DFT results

Y2Pt2BiSb (space group R3m); vdW-DF-cx (remark: doubtful: it includes the strain energy of another functional's geometry); ΔE_f -1.10 eV/atom
AlP (space group P-6m2); PET-OMat-S (machine-learned potential) (remark: doubtful: it includes the strain energy of another functional's geometry); ΔE_f -0.14 eV/atom; vs expt.: AlP (cubic, F-43m): formation enthalpy = -164.4 kJ/mol (298 K)